Calculated properties

formula, space group, functional, V/N [Å3/atom]
titanium tin oxide (Ti3Sn9O16), C222, r²SCAN+U, 16